Calculated properties

With DFT-r2SCAN, we obtain for an O atom (bonded to 3 In; 3.78 Å from the defect) at an O vacancy holding two H (charge +2; as one H on metal and a hydroxyl; the missing O was bonded to 2 In and 1 Ga; nearest metals Ga at 1.8 Å, In at 2.4 Å, Zn at 2.9 Å, In at 3.0 Å and In at 3.7 Å) in a-InGaZnO4 model prepared by cooling at 270 K/ps (remark: such values missed their lab check; a learned potential made the glass) a ¹⁷O C_Q of 3.90 MHz and a ηQ of 0.14.